- SrPd2GaGe (space group I4mm): r2SCAN formation enthalpy -0.7 eV atom⁻¹
- perovskite dysprosium orthochromite: PBE K_0 191 GPa